DFT results

Na2FeO3 [No. 5] was studied in r2SCAN meta-GGA, where its ΔE_f equals -1.65 eV/atom.